Ce3C2N (P-3m1, trigonal) by DFT (r2SCAN) (remark: the magnetic order is undecided) → magnetization M 0.00 Bohr magnetons per atom
Nd2AlN3 (C2/c, monoclinic) by DFT (r2SCAN) (remark: 4f moments left out) → magnetization M 0.00 Bohr magnetons per atom